Calculations on an In atom (bonded to 5 O; 3.44 Å from the defect) at interstitial H (charge -1; as H on metal; nearest metals Ga at 1.6 Å, Zn at 1.8 Å, Ga at 3.0 Å, Zn at 3.2 Å and Ga at 3.3 Å) in amorphous InGaZnO4 of low density (5.24 g/cm³) with LAK on r2SCAN geometries (remark: such values missed their lab check, which had only other elements; a learned potential made the glass; usually not the lowest form at this charge) yield a ¹¹⁵In quadrupolar coupling constant C_Q of -191 MHz.